{"compound": "V6WFe", "space_group": "#38", "system": "+1% biaxial strain in the (001) plane", "method": "hybrid DFT (HSE06)", "calculated band gap [eV]": 0.00}
{"compound": "Ti2TaNbCo12", "space_group": "#123", "method": "HSE12", "calculated band gap [eV]": 0.00}
{"compound": "MgSc2SnO", "space_group": "#123", "method": "TPSS", "calculated band gap [eV]": 0.00}
{"compound": "Al5P2AsSb2", "space_group": "#9", "method": "DFT (r2SCAN)", "calculated band gap [eV]": 1.24}